Calculated properties

At the rev-vdW-DF2 level, the band of the rock of CH3 bonded to C (mixed with the twist of CH2 bonded to C and Zn; the highest in wavenumber of 4 such; one mode per cell) at the reacting site before the step ZnEt* → Zn* + Et* (earlier: ZnEt2 dissociates at its bond to Et) on clean Ru(0001) (1.0 nm² surface cell) (remark: such values missed their lab check in r2SCAN+rVV10) shows a harmonic vibrational frequency of 1200 cm^-1.
At the r2SCAN level, a Ga atom (neighbours O at 1.83, 1.84, 1.87 and 1.92 Å; nearest metal In at 3.09 Å; 3.19 Å from the defect) at an O vacancy (charge +2; the missing O was bonded to 1 In, 2 Ga and 1 Zn; nearest metals In at 2.2 Å, Ga at 2.3 Å, Ga at 2.3 Å, Zn at 2.4 Å and Ga at 3.2 Å) in amorphous In-Ga-Zn oxide (In:Ga:Zn = 1:2:1) (remark: such values missed their lab check; a learned potential made the glass; includes a lasting rearrangement of the glass; the sign means little, as η is near 1) shows a ⁷¹Ga NMR quadrupolar coupling parameter C_Q of 15.1 MHz and a quadrupolar asymmetry parameter ηQ of 1.
According to ωB97M-V/SMD//B3LYP-D4, the aqueous cleavage of the Si-H bond of Si-H at a corner of a ten-atom cage cut from silicon and capped with H, as on a (111) face (a cluster model of silicon) by NH2O⁻ (3 further explicit waters, etchant at 1 mol/L, an alternative to the lowest path found, associative path) (remark: this method missed its lab check) has a Gibbs energy of activation at 25 °C taken as the largest increase from the reactants or any preceding minimum of 112.5 kJ mol⁻¹.
At the LAK on r²SCAN geometries level, an O atom (of a hydroxyl; neighbours In at 2.16 Å (which has 5 O), In at 2.21 Å (6 O); H at 0.971 Å; 0.97 Å from the defect) at interstitial H (charge -1; as a hydroxyl; nearest metals In at 2.8 Å, In at 2.9 Å, Ga at 2.9 Å, In at 3.0 Å and In at 3.1 Å) in amorphous oxide of In and Ga in the atomic ratio 2:1 (remark: such values missed their lab check; a learned potential made the glass; metals trap two of the electrons, and in HSE06 such forms are almost never as stable as charge +1; includes a lasting rearrangement of the glass; the sign means little, as η is near 1) shows a ¹⁷O quadrupole coupling constant (C_Q) of -6.25 MHz and a quadrupolar asymmetry parameter ηQ of 0.79.
According to r²SCAN on HSE06 geometries, W_C in diamond (C) (charge -1, spin 1/2, about D2d symmetry, nucleus: C with 4 C at 1.52 to 1.55 Å, 3.93 Å from the atom with the most spin, mean of 4 alike) has a ∫(ρ↑ − ρ↓) dV over the atom's Voronoi cell of 0.005 electrons.
According to r²SCAN molecular dynamics, the recoil ejection of HfCl3 from the surface of bare amorphous HfO2 plus 5.0 HCl/nm² (E_kick = 11.77 eV away from the surface along its normal, on HfCl3 as a whole incl. bridging ligands, single run, 3 Hf-O and 2 Cl-Hf anchoring bonds, Hf 2.27 Å below the topmost atom, 1.19 nm² cell, 0 K, fragment tracked as kicked atoms with attached ligands, dissociated ones removed) (remark: may be off, as the trajectory didn't conserve energy well; a learned potential made the glass) has a Δz of the departing fragment at 19.3 fs of 0.53 Å, a Δz of the departing fragment at 40.3 fs of 1.02 Å, a Δz of the departing fragment at 66.97 fs of 1.52 Å, a Δz of the departing fragment at 98.47 fs of 2.00 Å, a Δz of the departing fragment at 137.47 fs of 2.51 Å and a Δz of the departing fragment at 183.97 fs of 3.01 Å.
According to r²SCAN on r²SCAN+rVV10 geometries, a C atom (in a molecule with no bond to the surface; bonded to N and 2 C; C-N 1.37 Å, C-C 1.40 to 1.41 Å) of intact adsorbed benzotriazole on hydroxylated α-Al2O3(0001), with 15.3 bridging OH per nm² (coverage 0.73 per nm²) has a Bader charge on C in the ground state of 0.39 e, a Bader charge of C with the core hole (hole charge included) of -0.84 e and a gain in QTAIM electron population of the adsorbate due to the core hole (exaggerates the charge transfer) of 0.09.
At the DD-PBE0 on HSE06 geometries level, S_O in monoclinic ZrO2 (P2_1/c) (charge -1, spin 1/2, on the O site with 3 Zr at a mean 2.09 Å, about C1 symmetry, nucleus: Zr with 6 O at 2.15 to 2.29 Å and 1 S at 2.42 Å, with the most spin) (remark: hardly checked against measurements for such a metal; the orbital term is left out, and may be large; the isotropic part lacks core polarization) shows a ⁹¹Zr anisotropic hyperfine coupling constant b (A∥ = a + 2b) of 9.42 MHz.
According to r²SCAN with semicore states, an O atom (bonded to 2 In, 1 Ga and 1 Zn at 1.89 to 2.23 Å) in amorphous In-Ga-Zn oxide (In:Ga:Zn = 2:1:1) (defect-free, quenched sample 8) (remark: such values missed their lab check; a learned potential made the glass) has a ¹⁷O quadrupole coupling constant (C_Q) of 2.37 MHz.
According to B3LYP-D4/C-PCM, the first transition state in the aqueous cleavage of the Si-H bond of SiH2(SiH3)-H (a cluster model of silicon) by OH⁻ with N(CH3)4⁺ (3 further explicit waters, etchant at 1 mol/L, its parts already together, associative path; at this point: Si-O forms) has a Si–H(leaving group) distance of 1.482 Å, a magnitude of the imaginary wavenumber of 98 cm^-1, a length of the forming Si–O bond of 2.342 Å and a ∠(forming bond, bond to LG) of 80 deg.
At the HSE06-D3(BJ)//r²SCAN+rVV10 with a CCSD(T) cluster correction level, the reaction O-SiHCl2* + OH → O-SiCl2* + H2O (hydrogen abstraction by a radical; following O-H* + SiHCl3 → O-SiHCl2* + HCl; the grafted Si is bonded to one O of the surface) on α-cristobalite SiO2(101) at a hydroxyl coverage of 4.9 nm⁻² (one OH per silanol Si) (cell area 1.63 nm²) (remark: not checked against measurements; a higher saddle may lie on the way; depends by tenths of an eV on whether the radical is hydrogen-bonded; depends on whether the radical takes a hydrogen bond; the saddle covers only a later part of the step; the saddle covers only part of the step) shows a reverse activation energy relative to the adsorbed products of 1.24 eV.
According to r2SCAN, an O atom (bonded to 4 In; 3.77 Å from the defect) at an O vacancy holding two H (charge +2; as one H on metal and a hydroxyl; the missing O was bonded to 4 In; nearest metals In at 2.1 Å, In at 2.5 Å, In at 2.6 Å, In at 3.1 Å and In at 3.7 Å) in amorphous In-Ga-Zn oxide (In:Ga:Zn = 3:1:1) (remark: such values missed their lab check; a learned potential made the glass) has a ¹⁷O quadrupole coupling constant (C_Q) of -1.38 MHz and a quadrupolar asymmetry parameter ηQ of 0.36.